Computed values

## orthorhombic Pu2Au3Al4Si2 (space group Cmmm)
r2SCAN results
electrons per atom (filled shells, Al 3p): 2.2
band centre from the Fermi level (filled shells, Al 3p): -3.74 eV
electrons per atom (filled shells, Si 3p): 2.7
band centre from the Fermi level (filled shells, Si 3p): -3.38 eV